{"formula": "CH4 on a-Si3N4 with 4.3 F and 4.3 NH per nm²", "case": "intact molecule, surface coverage 0.86 nm^-2", "xc": "r2SCAN+rVV10", "remark": "not checked against measurements; one small patch, and a learned potential made the glass; the surface is metastable, as it has a lower form", "ΔE_ads (negative means binding) [eV]": -0.23}
{"formula": "cubic In2O3", "case": "Al–Al defect pair (Al_In–Al_In), charge +1, spin 1/2, on the In site with 6 O at a mean 2.18 Å and the In site with 6 O at a mean 2.19 Å, about C1 symmetry, nucleus: In with 6 O at 2.11 to 2.34 Å, 2.34 Å from the atom with the most spin", "xc": "DD-PBE0 on HSE06 geometries", "e²Qq/h of ¹¹⁵In [MHz]": 213, "spin density integrated over the atom's Voronoi cell [electrons]": -0.003}
{"formula": "gaseous HfCl2Br2", "case": "name: dibromodichlorohafnium", "xc": "G0W0@ωB97X-D3(BJ)//ωB97X-D3(BJ)", "remark": "not checked against measurements", "ionization energy of occupied level 1, counted from the highest, degenerate levels grouped [eV]": 11.3, "ionization energy of occupied level 2, counted from the highest, degenerate levels grouped [eV]": 11.5, "ionization energy of occupied level 3, counted from the highest, degenerate levels grouped [eV]": 12.0, "ionization energy of occupied level 4, counted from the highest, degenerate levels grouped [eV]": 12.4, "ionization energy of occupied level 5, counted from the highest, degenerate levels grouped [eV]": 12.4, "ionization energy of occupied level 6, counted from the highest, degenerate levels grouped [eV]": 12.8}
{"formula": "reaction Sc(MeCp)3* → Sc(cyclo[C(CH2)CHCHCHCH])(MeCp)2* + H* on Sc/Si-terminated ScSi(010) (axes c < a < b)", "xc": "optB88-vdW//rev-vdW-DF2", "remark": "the same calculation in rev-vdW-DF2 missed its lab check", "transition-state energy relative to the gas-phase reactant [eV]": -1.17}
{"formula": "amorphous indium gallium zinc oxide with an atomic ratio of In:Ga:Zn = 1:1:2", "case": "Ga atom (with a share of the trapped electrons; neighbours O at 1.94, 1.98 and 2.00 Å; nearest metal Zn at 2.49 Å; 4.29 Å from the defect) at interstitial H (charge -1; as a hydroxyl; nearest metals Zn at 2.4 Å, Zn at 2.5 Å, Zn at 2.6 Å, Zn at 2.7 Å and In at 2.8 Å)", "xc": "HSE06 on r2SCAN geometries", "remark": "such values missed their lab check; a learned potential made the glass; it may ionize in a larger cell; metals trap two of the electrons, and in HSE06 such forms are almost never as stable as charge +1", "⁷¹Ga quadrupolar coupling constant C_Q [MHz]": -25.3, "quadrupolar asymmetry parameter ηQ": 0.05}
{"formula": "SiC", "sg": "P6_3mc, hexagonal", "case": "C knock-on, 4H, one of the inequivalent sites, 4 bonds to Si, 192-atom cell, T = 0 K, recoil ~3° off [000-1], 3° off the vector to a bonded neighbor, impact parameter b = 0.1 Å for Si lying 1.9 Å ahead, E_PKA = 97.2 eV, single run", "xc": "HSE06 on r2SCAN geometries", "remark": "not checked against measurements", "excess potential energy ΔE_pot over the pristine lattice at the trajectory's highest-energy snapshot [eV]": 71.78}
{"formula": "lone O atom on free-standing monolayer h-BN with a four-atom defect hole consisting of one N site and its three neighbouring sites", "case": "where the atom lands", "xc": "r2SCAN+rVV10", "remark": "bonds of the sheet break open", "distance from the midplane of the sheet [angstrom]": 0.45, "Bader charge q on the O atom [e]": -0.37, "PAW-sphere magnetic moment of O [Bohr magnetons]": 0.00, "shortest guest–sheet O–N distance [angstrom]": 1.44, "displacement of the most displaced sheet atom [angstrom]": 0.33, "total magnetic moment [Bohr magnetons]": 0.00}
{"formula": "Ni substituting for Ti at the coherent interface of C54 TiSi2(001) with O-terminated α-quartz SiO2(0001)", "case": "one solute atom per 0.59 nm², matched at 1:1 surface cells, rotated by 0.1°, SiO2 strained by -2.9% and -3.4%, with a the shortest axis and c the longest", "xc": "r2SCAN", "remark": "not checked against measurements; an idealized interface, with no sites tried inside the SiO2", "minimum segregation energy over all sites, relative to a substitutional site in bulk TiSi2 (negative if bound) [eV]": -1.38}
{"formula": "calcium-doped ZrO2, antipolar orthorhombic phase (Pbca), 6.25% of cation sites doped, 3.12% of oxygen sites vacant as compensation", "case": "-2% biaxial strain relative to the polar phase's (111) plane, lowest-energy orientation for this phase, one Zr30Ca2O62 SQS cell", "xc": "r2SCAN+rVV10", "volume per cation site [Å^3]": 33.48, "mean in-plane stress (tensile positive) [GPa]": -6.2}
{"formula": "Al8SbAs7", "sg": "F-43m", "case": "C on Al's site, an ordered alloy, on the 16e site with 3 As + 1 Sb neighbours at a mean 2.49 Å", "xc": "HSE06", "remark": "this method missed its lab check on levels", "ZPL energy for hole capture by the 0 charge state [eV]": 1.24, "dFC (hole capture, initial charge state 0) [eV]": 0.15, "mean phonon energy ħω for hole capture at q = 0 [meV]": 36, "lower bound on the electron–phonon coupling strength (Huang–Rhys S) for hole capture at defect charge 0": 4.2, "classical barrier for nonradiative hole capture in charge state 0 [eV]": 1.95, "luminescence peak if a centre of charge 0 captures a hole radiatively [eV]": 1.09}
{"formula": "second transition state in the aqueous oxidation of the Ga-P bond of Ga(OH)2(H2O)-PH2 (a cluster model of GaP) by H2O2", "case": "no further explicit waters, etchant at 1 mol/L, multistep oxidation; at this point: 3 H transfers", "xc": "B3LYP-D4/C-PCM", "Ga–P_LG distance (LG: leaving group) [angstrom]": 2.366, "imag. freq. (abs. value) [1/cm]": 1127}
{"formula": "TiO(CH3CH(CH3)O)2* → TiO(CH3CH(CH3)O)* + CH3CH(CH3)O* over TiN(100), N/Ti termination", "xc": "harmonic transition-state theory on RPBE//rev-vdW-DF2", "log10 of the forward rate coefficient in s⁻¹ at 200 °C": -9.1, "log10 of the forward rate coefficient in s⁻¹ at 300 °C": -5.3, "log10 of the forward rate coefficient in s⁻¹ at 400 °C": -2.7, "log10(k_rev/s⁻¹) at 300 °C, per site at unit coverages": 3.5}
{"formula": "GaSb", "sg": "F-43m", "case": "under a constant hydrostatic pressure of 8 GPa, in tension along [111], other stresses relaxed, stress and strain counted from the hydrostatic state", "xc": "r2SCAN", "volume change at 15% tensile strain [%]": 8.2, "volume change at 17.5% tensile strain [%]": 9.5, "volume change at 20% tensile strain [%]": 9.9, "volume change at 22.5% tensile strain [%]": 10.5, "volume change at 25% tensile strain [%]": 9.8}
{"formula": "reaction AlH2* → AlH* + H* on Al-terminated D023-ZrAl3(110)", "xc": "RPBE//rev-vdW-DF2", "activation barrier relative to the adsorbed reactant [eV]": 0.27}
{"formula": "the reaction CH2CHCHCH2* → CH2CHCHCH* + H* on Rh(100)", "xc": "r2SCAN+rVV10//rev-vdW-DF2", "remark": "the same calculation in rev-vdW-DF2 missed its lab check", "activation barrier relative to the adsorbed reactant [eV]": 0.48, "transition-state energy relative to the gas-phase reactant [eV]": -2.64}
{"formula": "reaction Hf(HCl)Cp2NCl* → HfCp2NCl* + HCl* on Hf/N-terminated HfN(100)", "xc": "RPBE//rev-vdW-DF2", "remark": "a reactant or product has no intact minimum; the top lies below the separated reactants or products", "activation barrier relative to the adsorbed reactant [eV]": -0.04}
{"formula": "a-In-Ga-O (cation ratio In:Ga = 1:5)", "case": "O atom (bonded to 1 In and 2 Ga; 3.52 Å from the defect) at an O vacancy holding one H (charge +1; as H on metal; the missing O was bonded to 1 In and 2 Ga; nearest metals Ga at 1.7 Å, In at 2.1 Å, Ga at 2.3 Å, Ga at 3.2 Å and Ga at 3.4 Å)", "xc": "r2SCAN", "remark": "such values missed their lab check; a learned potential made the glass", "¹⁷O QCC (C_Q) [MHz]": 5.61, "quadrupolar asymmetry parameter ηQ": 0.53}
{"formula": "reaction N2H4* → 2 NH2* on Ru(0001) precovered with 1.3 dmbd per nm²", "case": "1.59 nm² cell, dmbd: 2,3-dimethylbutadiene", "xc": "r2SCAN+rVV10//rev-vdW-DF2", "remark": "not checked against measurements", "reaction energy at infinite separation of the adsorbed species [eV]": -1.77}
{"formula": "amorphous InGaZnO4 network", "case": "reaction In-O + NH3 → In-NH2 + H-O of one molecule with one In-O bond, reacting In–O bond of 2.12 Å, one selected for a low-lying TS, attacked In 6-fold coordinated by O, leaving O with 1 Zn and 2 In neighbours at 116° and 138° to the bond, product state", "xc": "r2SCAN+rVV10", "remark": "a learned potential made the glass; other bonds change too", "net atomic charge on the attacked In (Bader) [e]": 1.92, "atoms-in-molecules (AIM) net charge of the leaving oxygen [e]": -1.29, "Bader charge of the molecule-derived N [e]": -1.36, "atoms-in-molecules (AIM) net charge of the transferred hydrogen [e]": 0.61}
{"formula": "diamond-cubic Ge", "case": "substitutional Se impurity, energetically preferred configuration in each charge state", "experimental value": "Ge (Fd-3m): defect level below the conduction band 0.28 eV (for Se, 300 K, donor)", "xc": "DD-r2SCAN", "(0/+) donor level above the valence band [eV]": 0.40, "pressure coefficient of ε(+1/0) − EV [meV/GPa]": 24, "linear pressure coefficient of E_CBM − ε(+1/0) [meV/GPa]": 25}
{"formula": "a-Ga-Zn-O (cation ratio Ga:Zn = 1:2)", "case": "Zn atom (bonded to 4 O at 1.95 to 2.02 Å), pristine, quenched model 6", "xc": "LAK on r2SCAN geometries", "remark": "such values missed their lab check; a learned potential made the glass", "⁶⁷Zn quadrupolar coupling constant C_Q [MHz]": 22.4}
{"formula": "gas-phase ligand-exchange reaction Hf(N(CH3)2)4 + Al(CH3)3 → Hf(N(CH3)2)3(CH3) + Al(N(CH3)2)(CH3)2", "xc": "collision-limit rate theory on ωB97M-V//ωB97X-D3(BJ)", "remark": "not checked against measurements; no saddle was found, and the real rate may be far lower; one step's saddle wasn't found in DFT; the pair may be trapped as a complex", "log10 P_rxn per collision (upper limit, 100 °C, high-P limit)": -0.8, "log10 P_rxn per collision (upper limit, 200 °C, high-P limit)": -0.6, "log10 P_rxn per collision (upper limit, 300 °C, high-P limit)": -0.5, "log10 P_rxn per collision (upper limit, 400 °C, high-P limit)": -0.4}
{"formula": "Y adatom on Al(100)", "xc": "r2SCAN+rVV10", "remark": "this method missed its lab check on metal adatoms", "adatom adsorption energy E_ads (gas-phase atom as zero, negative if bound) [eV]": -3.943}
{"formula": "α-quartz SiO2(0001) surface with 9.7 geminal silanols/nm²", "case": "band of the bend of OH bonded to Si (mixed with the symmetric Si-O stretch of OH bonded to Si; the lower in wavenumber of 2 such; one mode per cell) at the reacting site after the step O-H* + HfCl4 → O-HfCl3* + HCl, 1.4 nm² supercell", "xc": "r2SCAN+rVV10", "remark": "not checked against measurements; the product may have lower forms; less sure, as it couples to atoms that were held", "integrated IR absorption intensity per cell, polarised along the surface normal [km/mol]": 50}